Computed values

compound  space group  case  method  remark  result
cubic Ba<sub>2</sub>RuInO<sub>6</sub>  Fm-3m  biaxial ε<sub>∥</sub> = +0.5%, (111) plane  GGA-PBEsol  not the ground state  largest spin moment on one atom 1.619 μB; energy relative to the unstrained cell 0.574 meV/atom; mean in-plane stress, positive in tension 1.340 GPa
hexagonal CaAlPO  P6<sub>3</sub>mc  -  N12-SX  -  calculated smallest direct gap 4.063 eV
CdZnGe2Sb4  I-4  on the lattice of CdZnSn2Sb4  GGA-PBEsol  without LO-TO splitting  highest zone-center phonon 191 cm⁻¹
HfPt2S3Se3  Cm  -  HISS+SOC  -  calculated band gap 1.7 eV
monoclinic PdGeTe<sub>4</sub>  P2/m  -  r2SCAN+rVV10  -  density 7.174 g/cm³; mean distance to the nearest neighbour 2.718 Å; lattice constant a 6.450 Å; lattice constant b 4.018 Å; lattice constant c 6.754 Å; β of the conventional cell 114.3 °
Cd3N2  P63/mmc  -  GGA-PBEsol  -  bulk modulus 108 GPa
rhombohedral CdB<sub>2</sub>GeO<sub>6</sub>  R-3  -  LDA  doubtful: it includes the strain energy of another functional's geometry  formation energy -2.3 eV per atom
hexagonal TiZnGe  P-6m2  -  HSEsol  without LO-TO splitting  highest zone-center phonon 249 cm⁻¹